First-principles data

## Si substituting for C close to the interface between SiO2 and 4H-SiC(1-100), 4-fold Si-coordinated site in 4H-SiC, 5.6 Å away from interface 1
TASK results
remark: one site in one model; shallow levels aren't counted
most stable defect charge state at the valence-band edge of 4H-SiC: 1 e
lowest-formation-energy charge state at the 4H-SiC conduction band minimum: 0.00 e